Within LDA, the (100) surface of Mg4RhNi in I422 (12.4 Å film) (remark: doubtful: it includes the strain energy of another functional's geometry) is found to have a surface energy σ of 1.55 J/m2.
A (111)-oriented surface of cubic Co3Ni in Pm-3m (10.0 Å film) was studied in MEAM (force field), where its surface energy σ equals 1.79 J/m2.
A (001)-oriented surface of orthorhombic In2SnO5 in Cmcm (15.7 Å film) was studied in HSE06, where its surface energy σ equals 1.14 J/m2.
Within r²SCAN, the (010) surface of SrSO3 in P21/m (5.3 Å film) is found to have a surface energy σ of 0.62 J/m2.
Within HSEsol, a (110)-oriented surface of tetragonal Y3Ru2Zn in P4/mmm (7.2 Å film) (remark: doubtful: it includes the strain energy of another functional's geometry) is found to have a surface energy σ of 1.63 J/m2.
The (110) surface of RhNi4 in I4/mmm (7.2 Å film) was studied in HSE12s (remark: doubtful: it includes the strain energy of another functional's geometry), where its surface energy σ equals 0.63 J/m2.
The (110) surface of KCuH2 in C2/m (8.3 Å film) was studied in PBEsol+D3(BJ) (remark: doubtful: it includes the strain energy of another functional's geometry), where its surface energy σ equals 0.68 J/m2.
The (010) surface of InAuAs2 in C2/m (5.5 Å film) was studied in r2SCAN+SOC (remark: doubtful: it includes the strain energy of another functional's geometry), where its surface energy σ equals 0.84 J/m2.